Computed values

Task: estimate the RPBE//r2SCAN+rVV10 result for a neutral S atom on C's site in H-passivated diamond(001) (2×1) (surface supercell of 1.01 nm²) (remark: r2SCAN+rVV10 missed its lab check; a carrier lies partly on the slab's underside; its electronic state is in doubt; the dopant has lost some of that site's bonds).
Answer: E_seg(9→2), negative = favourable -5.11 eV and ΔE_seg (L9 → L3, sub-dimer-row site), <0 favourable -1.51 eV